Formula & Space group & System & Functional & Volume [Å³/atom] \\
\hline
Rb1 Sc1 Se2 & R-3m, No. 166 & - & DFT-PBEsol & 27 \\
Al2 Ga1 In2 Sb5 & R3m, No. 160 & at 2 GPa & GAM & 32 \\